CsTiF5 in P4/mmm
functional: GGA-PBEsol
density: 3.37 g/cc

Li5La3 in P4/mmm, No. 123
functional: r²SCAN
density: 3.46 g/cc
energy relative to the most stable decomposition products: 23 meV atom⁻¹
cohesive energy (E_coh): 2.44 eV per atom
density of states at the Fermi energy: 0.77 per eV per atom

SrIr2SiP in I4mm, No. 107
functional: GGA-PBEsol
density: 10.38 g/cc
density of states at the Fermi energy: 0.29 per eV per atom

CaAl2As2 in R-3m
functional: r2SCAN+rVV10
density: 3.51 g/cc
energy relative to the most stable decomposition products: 34 meV atom⁻¹
cohesive energy (E_coh): 3.98 eV per atom

La3Hf2N6 in I4/mmm
functional: GGA-PBEsol
density: 8.28 g/cc
density of states at the Fermi energy: 0.41 per eV per atom

BiF3 in R-3, No. 148
functional: r2SCAN+rVV10
density: 7.49 g/cc
energy relative to the most stable decomposition products: 129 meV atom⁻¹
cohesive energy (E_coh): 3.81 eV per atom
experiment: BiF3 (phase not stated): density = 7.9 g/cm³, cohesive energy = 3.47 eV per atom (heats of formation)

RbAu in P63/mmc, No. 194
functional: r²SCAN
density: 6.33 g/cc
energy relative to the most stable decomposition products: -10 meV atom⁻¹
cohesive energy (E_coh): 2.41 eV per atom
density of states at the Fermi energy: 0.34 per eV per atom
experiment: RbAu (CsCl type, Pm-3m): density = 6.78 g/cm³

CaIn2P2 in P-6m2, no spin
functional: r²SCAN
density: 4.39 g/cc
cohesive energy (E_coh): 3.45 eV per atom